DFT results

According to r2SCAN+rVV10, LaCoSi [P4/nmm] (remark: the magnetic order is undecided) has a magnetic moment of 0.00 Bohr magnetons per atom.
According to DFT (r2SCAN), FeCoPt2 [P4/mmm] has a magnetic moment of 1.50 Bohr magnetons per atom.